With PBEsol, we obtain for FeNiB2 [Pmc2_1] (ε_[010] = +0.8%, uniaxial) a lattice constant a of 3.032 Å, a lattice constant b of 3.933 Å, a lattice constant c of 5.164 Å, a density of 7.342 g/cm³, a mean distance to the nearest neighbour of 1.956 Å and a shortest distance from B to its first shell of neighbours of 1.835 Å.
With PBE+U, we obtain for CuMn3O2F6 [P2_1/c] a lattice constant a of 5.578 Å, a lattice constant b of 4.727 Å, a lattice constant c of 11.11 Å and a β of the conventional cell of 96.90 °.
With PBEsol, we obtain for Mn [Im-3m] (pressure: 6 GPa) a lattice constant a of 2.737 Å, a density of 8.897 g/cm³, a mean distance to the nearest neighbour of 2.370 Å, a shortest distance from Mn to its first shell of neighbours of 2.370 Å, a longest distance from Mn to its first shell of neighbours of 2.370 Å and a change in volume of -2.167 %. When Mn (α, A12, I-43m) at ambient pressure is measured, the density is 7.43 g/cm³ (293 K).
Calculations on Ba2SrTi3O9 [Cmm2] with PBEsol yield a lattice constant a of 5.585 Å, a lattice constant b of 16.73 Å, a lattice constant c of 4.003 Å, a density of 5.771 g/cm³ and a mean distance to the nearest neighbour of 2.083 Å.